Calculated properties

[r2SCAN+rVV10] monolayer CH stacked on monolayer BiOBr (remark: unreliable, as it has next to no gap): interlayer binding energy = 12.0 meV/Å², van der Waals gap = 2.77 angstrom, interface dipole potential step = -0.279 eV